First-principles data

| compound | system | method | remark | reaction energy per added molecule (on going from 3.72 to 4.35 per nm², negative if favourable) [eV] | reaction energy per added molecule (on going from 4.35 to 5.21 per nm², negative if favourable) [eV] |
|---|---|---|---|---|---|
| bare Ta(110) | ordered monolayer of the phosphonic acid C8H19O3P (R-PO(OH)2 → RPO3H* + ½ H2, R = octyl) | r2SCAN+rVV10 on rev-vdW-DF2 geometries | not checked against measurements; a small difference, which magnifies errors | -3.2 | -3.7 |